{"compound": "interstitial oxygen near the interfaces of SiO2 on the polar basal faces of 4H-SiC", "system": "0.4 Å into the amorphous SiO2 from interface 2, the C face, (000-1), of 4H-SiC against SiO2, bonded to 1 C + 1 Si at charge +1, bonded to 3 Si at charge -2", "method": "TASK", "remark": "one site in one model; the same calculation in HSE06 missed its lab check", "ε(0/-2) − E_VBM, 4H-SiC [eV]": 2.89}